DFT results

Compound; Symmetry; Case; Functional; Remark; Result
the gas-phase protolysis TiCl4 + H2O2 → Ti(OOH)Cl3 + HCl; -; -; PW6B95-D3(BJ)//ωB97X-D3(BJ); the same calculation in ωB97M-V missed its lab check on transition metals' reaction enthalpies; H(products) − H(reactants) at 298 K -6.2 kJ mol⁻¹
amorphous In-Ga-Zn oxide (In:Ga:Zn = 1:3:2); -; "H atom (neighbours Ga at 1.68 Å (which has 3 O), Ga at 1.89 Å (4 O); nearest O at 2.67 and 2.71 Å) at an O vacancy holding one H (charge -1; as H on metal; the missing O was bonded to 1 In and 2 Ga; nearest metals Ga at 1.8 Å, Ga at 2.0 Å, Ga at 2.8 Å, In at 3.0 Å and Zn at 3.3 Å)"; LAK on r²SCAN geometries; "such values missed their lab check, which had only other elements; a learned potential made the glass; metals trap two of the electrons, and in HSE06 such forms are almost never as stable as charge +1; includes a lasting rearrangement of the glass"; "quadrupolar coupling C_Q(²H) 0.073 MHz; η (EFG) 0.18"
I transfer from adsorbed SiBrI2 to the Si/Ti-terminated C54-TiSi2(131) surface (unit cell with a < b < c) to give SiBrI* and I*; -; -; harmonic transition-state theory on RPBE//rev-vdW-DF2; a bond is so stretched that an adsorbate may be little more than its pieces; log10 of the reverse rate coefficient in s⁻¹ per surface site at 300 °C, for unit coverages of the reacting species 2.2
IrSnZr; P-62m, No. 189; r2SCAN-relaxed structure; HSE06; -; "ρ₀λ product along a (constant mean free path approximation) 441 ×10⁻¹⁶ Ω m²; ρλ along the c axis at constant λ 14.2 ×10⁻¹⁶ Ω m²; constant-mean-free-path ρλ (harmonic mean over the three principal axes) 40.2 ×10⁻¹⁶ Ω m²"
substitutional fluorine impurity (F_O) in amorphous In-Ga-Zn-O of composition In:Ga:Zn = 3:1:1; -; on O site, pre-defect bond distances 1.87 Å to Ga and 2.18/2.25/2.30 Å to In, E_C − E_F = 0, w.r.t. ½F2 and ½O2; DD-PBE0; "a learned potential made the glass; not checked against measurements; one site in one model"; defect formation energy E^f[X^q] for q = +1 -0.36 eV
gas-phase silyl group transfer between SiH3Cl and SiH4 producing Si2H6 and HCl; -; -; ωB97X-D3(BJ); -; "Si-Si distance (new bond in the first product) 2.33 Å; Si-Si Mayer bond order (new bond in the first product) 0.95; Hirshfeld charge q(Si) at the first product's reaction site 0.20 e; d(H–Cl) of the new bond in the second product 1.28 Å; MBO(H–Cl) for the new bond in the second product 0.99"
the gas-phase reaction HfCp2Cl2 + cyclo[NHSiH2NHSiH2] → Hf(cyclo[NSiH2NHSiH2])Cp2Cl + HCl; -; "second reactant: a molecular model of a silazane ring of two Si; surface modeled: silicon nitride"; ωB97M-V//ωB97X-D3(BJ); -; "Eckart tunnelling factor κ at 100 °C for the highest TS 1; Eckart tunnelling factor κ at 200 °C for the highest TS 1; Eckart tunnelling factor κ at 300 °C for the highest TS 1; Eckart tunnelling factor κ at 400 °C for the highest TS 1"
single Sb atom on freestanding 1H-phase WSe2 monolayer with two Se vacancies on opposite faces at nearest sites; -; -; r²SCAN+rVV10; not checked against measurements; out-of-plane migration barrier through the layer from the landing site 2.57 eV